crystal & space group & theory & energy of mixing from Na and Li in the P63/mmc structure [meV/atom] \\
\hline
Na2Li & Cmcm, No. 63 & PET-OMAD-S (machine-learned potential) & 32.93 \\